When Nb4VN5 in P-6m2 (+2% biaxial strain in (0001), no Poisson relaxation) is calculated with PBEsol, the mean NN distance is 2.201 Å, the distance from niobium to the closest atom in its first coordination shell is 2.222 Å and the distance from Nb to its farthest first-shell neighbor is 2.234 Å.

We ran WC on Ruddlesden-Popper Sr2ZrO4 in I4/mmm and found that its directionally averaged hole effective mass (harmonic mean) is 1.429 mₑ.

When ScGa2AlO6 in P4/mmm (at a pressure of 3 GPa) is calculated with PBE, the DOS within ~0.2 eV of EF is 0.611 states/eV per atom.

We ran LDA on ilmenite-type ZnGeO3 and found that its theoretical minimum vertical band gap is 2.235 eV.